substitutional H at a site 3.9 Å below the Pd(100) surface, H displaced to one side of the vacant site, energy includes forming the vacancy by r²SCAN+rVV10 on rescaled rev-vdW-DF2 geometries (remark: the same calculation in rev-vdW-DF2 missed its lab check on pure metals) → substitutional formation energy of H on the Pd site relative to ½ H2(g) and bulk Pd 0.88 eV
BaTiO3 (perovskite, 8 f.u. cell, 6 Y in place of Ba, 6 Al in place of Ti), one SQS, stress-free, space group Cc by r²SCAN+rVV10 (remark: not checked against measurements) → normalized projection of the VBM onto O atoms 0.91, normalized projection of the VBM onto Y atoms 0.07, Ti-projected weight of the conduction band edge 0.83, O-projected weight of the conduction band edge 0.14
Ni2Si in Pnma, No. 62, structure type Co2Si, b < a < c, shear plane (010), shear direction [100], all other σij = 0 by RPBE (remark: the same calculation in r2SCAN missed its lab check) → theoretical strength in shear τth (first local maximum of the Cauchy stress) 5.86 GPa
bare Cu(111) surface, C atom (in a molecule with no bond to the surface; bonded to 2 H and 2 C) of intact adsorbed Si(nPr)Cl3, adsorbed at a surface density of 1.14 × 10¹⁴ per cm² by r²SCAN on r²SCAN+rVV10 geometries (remark: at best metastable, as a reacted form is lower) → Bader atomic charge q(C) in the electronic ground state 0.07 e, final-state Bader charge of C, including the core-hole charge -1.05 e, gain in QTAIM electron population of the adsorbate due to the core hole (exaggerates the charge transfer) 0.30
monoclinic HfO2(-111) with a hydroxylated surface of 2.3 μ1-OH and 2.3 bridging OH per nm², in which 3.1 OH per nm² were replaced by Cl, recoil ejection of HfCl from the surface, outward-normal kick to the whole HfCl group incl. shared ligands, 6 Hf-O, 1 Hf-Cl and 1 Cl-Hf bonds to the surface, Hf 2.51 Å below the highest atom, 1.31 nm² cell, 0 K, one trajectory, 24.47 eV recoil, departing fragment = kicked atoms plus ligands that stayed on them, minus any that broke away by r²SCAN molecular dynamics → μ of the departing fragment within its integration spheres at 95.8 fs 0.00 μ_B, μ of the departing fragment within its integration spheres at 115.3 fs 0.00 μ_B, μ of the departing fragment within its integration spheres at 137.8 fs 0.00 μ_B, μ of the departing fragment within its integration spheres at 161.8 fs 0.00 μ_B, μ of the departing fragment within its integration spheres at 187.3 fs 0.04 μ_B, μ of the departing fragment within its integration spheres at 214.3 fs 0.10 μ_B
NH2/NH-terminated β-Si3N4(0001) (6.0 NH2 nm⁻², 6.0 NH nm⁻²), band of the Si-N stretch of NH bonded to Ru and Si (one mode per cell) at the reacting site after the step N-H* + Ru(EtCp)(dmpd) → N-Ru(EtCp)* + Hdmpd (dmpd = 2,4-dimethylpentadienyl), 1.5 nm² supercell by PBEsol (remark: such values missed their lab check in r2SCAN+rVV10; the product may have lower forms) → harmonic normal-mode frequency 873 cm⁻¹
interstitial H in amorphous In2O3 (in cells of 150 atoms), defect charge state -1, H environment: 3 bonded In (1.98, 2.09, 2.30 Å), nearest O (2.59 Å) by r²SCAN (remark: a learned potential made the glass; this method's wavenumbers just missed their lab check) → highest hydrogen mode frequency, harmonic 1121 cm⁻¹, QTAIM charge of H -0.47 e
Y monomer on bare InP(110) by r²SCAN+rVV10 (remark: this method missed its lab check on metal adatoms; a lower site may have been missed; the adatom is metastable, as it's lower once it enters or rearranges the surface; it lies within the top layers, so is no ordinary adatom) → Eb of the adatom relative to the free atom (negative = bound) -4.864 eV
monoclinic ZrO2 in P21/c, Ga on Zr's site next to Sc on Zr's site, charge -1, spin 1/2, about C1 symmetry, nucleus: O with 1 Ga at 2.11 Å, 1 Zr at 2.28 Å and 1 Sc at 2.29 Å, with the most spin by HSE06 (remark: this charge is never the stable one) → isotropic hyperfine interaction with the oxygen-17 nucleus -47.9 MHz, ¹⁷O anisotropic hfi parameter (A∥ − a)/2 -131 MHz, ¹⁷O quadrupole coupling constant -14.9 MHz, asymmetry parameter of the electric-field-gradient (EFG) tensor 0.29, integrated spin magnetization in the atom's Voronoi volume 0.909 electrons, s-projected spin magnetization within the atom's PAW sphere 0.013 electrons
Si(111), with one H on each top Si atom, after 7.8 exchanges per nm² of H for F, one impact of a neutral 25 eV Ar atom, incident along the normal, aimed at a point 0.1 Å from the highest Si atom, on a line that passes 0.10 Å from F 1.6 Å above the top and 0.10 Å from Si at the top, slab at 0 K, depths below the host's highest atom, negative above it by r²SCAN molecular dynamics (remark: one trajectory, not a mean) → total kinetic energy of the slab atoms after 91.9 fs 9.31 eV, total kinetic energy of the slab atoms after 132.7 fs 3.09 eV, total kinetic energy of the slab atoms after 174.7 fs 4.11 eV, total kinetic energy of the slab atoms after 216.7 fs 3.38 eV, total kinetic energy of the slab atoms after 258.7 fs 3.59 eV, total kinetic energy of the slab atoms after 300.7 fs 3.26 eV
Pt2Si in I4/mmm, No. 139, free-standing [110] NW (diameter 0.46 nm), wire stoichiometry Pt4Si2, 6 atoms in the 1D unit cell, temperature 300 K, axial current flow by r²SCAN (remark: not checked against measurements; partly reconstructed from the ideal cut; another spin state competes) → ballistic conductance for a Fermi level shift of -0.2 eV 1.18 G₀, ballistic conductance for a Fermi level shift of -0.1 eV 1.91 G₀, ballistic conductance for a Fermi level shift of +0.1 eV 2.79 G₀, ballistic conductance for a Fermi level shift of +0.2 eV 2.83 G₀
the gas-phase protolysis Ni(CH2CHCH2)Cp + HBr → NiCpBr + CH3CHCH2 by PW6B95-D3(BJ)//ωB97X-D3(BJ) (remark: the same calculation in ωB97M-V missed its lab check on activation energies) → enthalpy of activation at 298 K (triplet pathway, from separated reactants) 58.8 kJ mol⁻¹
outward migration of nitrogen at the Al/Ru-terminated (110) surface of RuAl, 1.3 N/nm², most stable site at 2.15–4.3 Å depth → most stable site at depth ≤ 2.15 Å by rev-vdW-DF2 + harmonic transition-state theory (remark: not checked against measurements) → log₁₀[k(200 °C)/s⁻¹] -1.1, log₁₀[k(300 °C)/s⁻¹] 1.4, log₁₀[k(400 °C)/s⁻¹] 3.2
oxidation of the Si–Ge bond in SiGe (modeled by the cluster SiH3-GeH3) by H2O2 combined with NH3 in aqueous solution, 3 more explicit waters, c(etchant) = 1 mol/L, etchant preassembled, oxidation in multiple steps by PBE0-D3(BJ)/SMD//B3LYP-D4 (remark: this method missed its lab check; ωB97M-V's barriers for Ge and SiGe are far above those from measured etch rates) → ΔG‡ at 25 °C (maximum rise in G from the reactants or any prior minimum) 73.8 kJ mol⁻¹, log10 k (Eyring, per bond, k in s⁻¹, 25 °C, 1 M preassociated etchant) -0.1
InAl3As4 in P-43m, No. 215, C_{Al}, ordered phase of the alloy by DD-RSH-CAM (remark: this method missed its lab check) → E(0/+) - E_VBM 1.36 eV, E_CBM - E(0/+) 0.90 eV, E(-/0) - E_VBM 1.68 eV, E_CBM - E(-/0) 0.58 eV
adsorbate-free Si(001)-(2×1) strained biaxially by −1.5% in the surface plane, reaction Bi (adatom) + Si (top layer) → Bi (top layer) + Si (adatom) (an adatom's exchange into the top layer), surface cell area 2.29 nm² by HSE06-D3(BJ)//r²SCAN+rVV10 (remark: not checked against measurements; a structure isn't fully relaxed; its electronic state is in doubt; may be too high, as neighbouring dimers tilt alike at a saddle) → forward reaction barrier, Ea,fwd 1.29 eV, Ea,rev 1.48 eV
reaction Ni(iPr-dad)2* → Ni(iPr-dad)* + iPr-dad* on Ni/Si-terminated NiSi(111) precovered with 0.6 iPr-dad per nm², 1.54 nm² cell, iPr-dad: 1,4-diisopropyl-1,4-diazabutadiene by r²SCAN+rVV10//rev-vdW-DF2 (remark: the same calculation in rev-vdW-DF2 missed its lab check on clean surfaces' barriers; the layer rearranges into a higher form than its reference, and a lower one may exist; any barrier to entering the layer is left out; DFT didn't follow the whole path) → transition-state energy referenced to the vapour-phase reactant -0.82 eV
amorphous indium gallium zinc oxide with an atomic ratio of In:Ga:Zn = 1:3:2, O atom (neighbours Ga at 1.93 Å (which has 5 O), Ga at 1.99 Å (5 O), Ga at 2.03 Å (4 O), In at 2.28 Å (5 O); 2.35 Å from the defect) at an O vacancy (charge 0; the missing O was bonded to 1 In and 2 Ga; nearest metals Ga at 1.6 Å, Ga at 1.8 Å, In at 2.5 Å, Ga at 3.0 Å and Zn at 3.2 Å), broadening of 1 eV, energy axis shifted so the ZnO peak matches experiment by r²SCAN with half a core hole (remark: such values missed their lab check; a learned potential made the glass) → O K-edge absorption onset at a cross section of 0.25 Mb 531.94 eV, centre of gravity of the oxygen K-edge X-ray absorption spectrum over 528–548 eV 539.27 eV, O K-edge NEXAFS peak position (1st of 2) 534.5 eV, photon energy of O K-edge absorption peak 2 of 2 543.5 eV
Al2O3 on 4H-SiC(0001), O atom (bonded to 4 Al at 1.81 to 2.13 Å; 2.3 Å from the defect's centre; 5.0 Å into the amorphous Al2O3 from the interface at the Si face (0001) of 4H-SiC) at an O vacancy (charge 0; 5.3 Å into the amorphous Al2O3 from the interface at the C face (000-1) of 4H-SiC) in a stack by HSE06 (remark: one small model of the interface) → IAO atomic charge of oxygen in the electronic ground state -0.86 e
MgO, Os_{Mg}, spin-polarized, total moment 0 μB at charge state 0 and 1 μB at charge state -1 by r²SCAN (remark: from an extrapolated curve; such barriers missed their lab check, and real ones can be far lower) → height of the crossing point above the initial-state minimum in the configuration coordinate diagram, electron capture at q = 0 0.41 eV, non-radiative electron-capture barrier by Marcus theory, starting from charge state 0 0.40 eV, Marcus barrier height for hole trapping at the defect with charge -1 2.33 eV
the gas-phase ligand exchange TiH3I + BH3 → TiH4 + BH2I by collision-limit rate theory on CCSD(T)//ωB97X-D3(BJ) (remark: not checked against measurements; no saddle was found, and the real rate may be far lower; the pair may be trapped as a complex) → log10 of an upper limit on the rate constant (cm³ molecule⁻¹ s⁻¹) at 100 °C in the high-pressure limit -28.3, log10 of an upper limit on the rate constant (cm³ molecule⁻¹ s⁻¹) at 200 °C in the high-pressure limit -24.3, log10 of an upper limit on the rate constant (cm³ molecule⁻¹ s⁻¹) at 300 °C in the high-pressure limit -21.7, log10 of an upper limit on the rate constant (cm³ molecule⁻¹ s⁻¹) at 400 °C in the high-pressure limit -19.8
HBr-covered rutile GeO2(110) (0.9 HBr/nm², initially bare), reaction HBr(g) → HBr(surface, split or whole), surface unit cell of 1.07 nm² by rev-vdW-DF2//r²SCAN+rVV10 (remark: not checked against measurements; sensitive to the slab's thickness) → ΔEr averaged over coverage from 0 to this value -1.65 eV
hydroxylated β-Ga2O3(010) surface with 5.8 terminal and 5.8 bridging OH groups per nm², surface Ga atom (bonded to 5 O, and to F of the adsorbate; 1.9 Å below the adsorbate-free surface's top heavy atom; Ga-O 1.88 to 2.07 Å, Ga-adsorbate F 2.14 Å) beside intact adsorbed MoF6, adsorbed at a surface density of 0.73 × 10¹⁴ per cm² by PBEsol ΔSCF on r²SCAN+rVV10 geometries (remark: its lab check passed, but had no case like this; its calibration, in a metal, may not carry over; at best metastable, as a reacted form is lower; a bond of the surface opens) → Ga 2p3/2 binding energy (referenced to the vacuum level of the adsorbate-free surface, calibrated to one measured line) 1122.32 eV
bare GaSb(110), reaction Ga(C2H5)3(g) → Ga(C2H5)2* + C2H5* (dissociative adsorption; Ga(C2H5)2 goes to the Sb atom and C2H5 to the Ga atom) at two bonded surface atoms (bare Ga and bare Sb), surface cell area 1.58 nm² by transition-state theory on r²SCAN+rVV10 (remark: this method missed its lab check on barriers) → common logarithm of the rate constant in s⁻¹ for the adsorbed reactant to cross the barrier at 400 °C 9.6, common logarithm of the rate constant in s⁻¹ for the adsorbed reactant to cross the barrier at 550 °C 10.0, common logarithm of the rate constant in s⁻¹ for the adsorbed reactant to cross the barrier at 700 °C 10.3